Calculated properties

Formula & Case & Theory & Remark & Result \\
\hline
oxidative reaction of CH3C(O)OOH with the Ge–Ge linkage of GeH$_{2}$(OH)–GeH$_{3}$ (a molecular model of germanium) in aqueous medium & 3 further explicit waters, etchant at 1 mol/L, multistep oxidation & PBE0-D3(BJ)/SMD//B3LYP-D4 & this method missed its lab check; the change with temperature is unreliable; B3LYP-D4 and ωB97M-V disagree, so the saddle may be misplaced; ωB97M-V's barriers for Ge and SiGe are far above those from measured etch rates & log10 of the Eyring rate per bond in s⁻¹ (80 °C, 1 mol/L of etchant) -2.0 \\
the aqueous cleavage of the Si-O bond of Si(OSiH3)2(NH2)-OSiH3 (a cluster model of silicon oxynitride) by HF with H3O⁺ & 3 further explicit waters, etchant at 1 mol/L, its parts already together, associative path & r2SCAN-D4/SMD//B3LYP-D4 & this method missed its lab check; the change with temperature is unreliable; probably overstates the barrier, as another protonated group would leave first & log10 of the Eyring rate per bond in s⁻¹ (80 °C, 1 mol/L of preassociated etchant) 6.8 \\
aqueous cleavage of the Ga-O bond of Ga(OH)2(H2O)-OIn(OH)2(H2O) (a cluster model of an oxide of In, Ga, Zn or Sn, such as IGZO or ITO) by oxalic acid & 3 further explicit waters, etchant at 1 mol/L, a path on which the metal first binds the new group & LC-ωPBE-D3(BJ)/SMD//B3LYP-D4 & this method missed its lab check; the change with temperature is unreliable; the metal has fewer neighbors than in many solids, so may react far more easily than its film; the metal may hold too few waters; ωB97M-V's barriers on metals are below measured ones; forms with a further bridge, which can be much lower, were left out & log10 of the Eyring rate per bond in s⁻¹ (80 °C, 1 mol/L of etchant) 6.4 \\
the aqueous cleavage of the Ge-H bond of GeH(SiH3)(OH)-H (a cluster model of SiGe) by water & 3 further explicit waters, in pure water, direct path with no adduct & PBE0-D3(BJ)/SMD//B3LYP-D4 & this method missed its lab check; the change with temperature is unreliable; ωB97M-V's barriers for Ge and SiGe are far above those from measured etch rates & log10 of the Eyring rate per bond in s⁻¹ (80 °C, in pure water) -10.4; log10 of the Eyring rate per bond in s⁻¹ (160 °C, in pure water) -7.6 \\
Si-Si scission by HF(aq) (Si model cluster: Si(OH)$_{2}$F-SiH$_{3}$) & 3 further explicit waters, etchant at 1 mol/L, associative path & PBE0-D3(BJ)/SMD//B3LYP-D4 & this method missed its lab check; the change with temperature is unreliable & log10 of the Eyring rate per bond in s⁻¹ (80 °C, 1 mol/L of etchant) -0.8 \\
aqueous cleavage of the Si-O bond of Si(OH)-O at a bridgehead of the cage Si(OSiH2O)3SiH (a cluster model of SiO2) by HF2⁻ & 3 further explicit waters, etchant at 1 mol/L, associative path & r2SCAN-D4/SMD//B3LYP-D4 & this method missed its lab check; the change with temperature is unreliable & log10 of the Eyring rate per bond in s⁻¹ (80 °C, 1 mol/L of etchant) 5.4 \\
aqueous wet-etch step in which water, with help from H$_{3}$PO$_{4}$, breaks the Si-F bond of the fluorinated SiO$_{2}$ model cluster Si(OSiH$_{3}$)$_{3}$-F & 3 further explicit waters, etchant at 1 mol/L, associative path & r2SCAN-D4/SMD//B3LYP-D4 & this method missed its lab check; the change with temperature is unreliable & log10 of the Eyring rate per bond in s⁻¹ (80 °C, 1 mol/L of etchant) 1.7; log10 of the Eyring rate per bond in s⁻¹ (160 °C, 1 mol/L of etchant) 1.7 \\
Si(OSiH$_{3}$)$_{2}$(OH)-OSiH$_{3}$ + NH$_{2}$OH(aq) (Si–O cleavage, attack via the etchant's O, SiO$_{2}$ cluster model) & 3 further explicit waters, etchant at 1 mol/L, associative path & ωB97M-V/C-PCM//B3LYP-D4 & this method missed its lab check; the change with temperature is unreliable & log10 of the Eyring rate per bond in s⁻¹ (80 °C, 1 mol/L of etchant) -2.8 \\
Ge–Si bond cleavage in Ge(OH)$_{3}$-SiH$_{3}$ (a cluster model of SiGe) by HF in aqueous solution & 3 further explicit waters, etchant at 1 mol/L, associative path & r2SCAN-D4/SMD//B3LYP-D4 & this method missed its lab check; the change with temperature is unreliable; ωB97M-V's barriers for Ge and SiGe are far above those from measured etch rates & log10 of the Eyring rate per bond in s⁻¹ (80 °C, 1 mol/L of etchant) -12.0 \\
cleavage of the Si–H bond in Si(SiH$_{3}$)F$_{2}$-H (Si cluster model) by aqueous HF$_{2}$⁻ & 3 further explicit waters, etchant at 1 mol/L, associative path & ωB97M-V/C-PCM//B3LYP-D4 & this method missed its lab check; the change with temperature is unreliable & log10 of the Eyring rate per bond in s⁻¹ (80 °C, 1 mol/L of etchant) 5.9 \\
the aqueous cleavage of the Si-Si bond of SiH2(SiH3)-SiH3 (a cluster model of silicon) by water (helped by HF) & 3 further explicit waters, etchant at 1 mol/L, direct path with no adduct & PBE0-D3(BJ)/SMD//B3LYP-D4 & this method missed its lab check; the change with temperature is unreliable & log10 of the Eyring rate per bond in s⁻¹ (80 °C, 1 mol/L of etchant) -9.6 \\
Si–N bond scission in Si(NH$_{2}$)$_{3}$-N(CH$_{3}$)SiH$_{3}$, a molecular model of SiCN, via acidic hydrolysis with H$_{3}$O⁺ in water & 3 further explicit waters, etchant at 1 mol/L, associative path & LC-ωPBE-D3(BJ)/SMD//B3LYP-D4 & this method missed its lab check; the change with temperature is unreliable; probably overstates the barrier, as another protonated group would leave first; ωB97M-V's Si-N barriers are far below those from measured etch rates & log10 of the Eyring rate per bond in s⁻¹ (80 °C, 1 mol/L of etchant) 3.1; log10 of the Eyring rate per bond in s⁻¹ (160 °C, 1 mol/L of etchant) 4.7 \\